First-principles data

Task: estimate the PBEsol result for Zn2GeSiN4 (Pc).
Answer: orientationally averaged effective hole mass (harmonic average) 1.062 mₑ

Task: estimate the PBE+D3 result for a 2D form of GaSe.
Answer: orientationally averaged effective hole mass (harmonic average) 0.450 mₑ

Task: estimate the PBE result for NbO8TaY2 (P2, no. 3) (-1.5% uniaxial strain along [010]).
Answer: orientationally averaged effective hole mass (harmonic average) 1.820 mₑ, E_strained − E_unstrained 1.284 meV/atom and σ (uniaxial, tension positive) -2.086 GPa

Task: estimate the PBE result for ordered Mg0.2Zn0.8O (R3m, no. 160).
Answer: orientationally averaged effective hole mass (harmonic average) 0.555 mₑ

Task: estimate the PBE result for O10Ta3V (Pm, no. 6) (+1% biaxial strain in the (001) plane) (remark: doubtful).
Answer: orientationally averaged effective hole mass (harmonic average) 3.023 mₑ

Q: What does PBE give for Ce2TiO6 (P-3m1) (on the lattice of Ce2ZrO6)?
A: The orientationally averaged effective hole mass (harmonic average) is 1.010 mₑ.

Task: estimate the PBEsol result for Al2O6ScY (R3, no. 146).
Answer: orientationally averaged effective hole mass (harmonic average) 1.036 mₑ

Q: What does PBEsol give for TaNb3N4 (C2) (remark: doubtful)?
A: The orientationally averaged effective hole mass (harmonic average) is 0.816 mₑ.

Task: estimate the PBE result for ordered Si0.5Ge0.5 (I-4m2, no. 119) (-2.4% biaxial strain in the (001) plane).
Answer: orientationally averaged effective hole mass (harmonic average) 0.133 mₑ, E_strained − E_unstrained 11.67 meV/atom and average in-plane normal stress (+ tensile, − compressive) -3.570 GPa

Q: What does PBE give for BiBr9Cs3Sb (P3m1, no. 156) (+1.2% uniaxial strain along [1-100])?
A: The orientationally averaged effective hole mass (harmonic average) is 1.424 mₑ, the E_strained − E_unstrained is 0.155 meV/atom and the σ (uniaxial, tension positive) is 0.123 GPa.

Task: estimate the PBE result for AlInLi2Se4 (I-4, no. 82).
Answer: orientationally averaged effective hole mass (harmonic average) 0.554 mₑ

Q: What does PBE give for Al3BN6Y2 (P3m1, no. 156)?
A: The orientationally averaged effective hole mass (harmonic average) is 0.964 mₑ.